We ran r2SCAN+U on triclinic RbFeP3O9 (P1) and found that its calculated min. direct gap is 3.40 eV.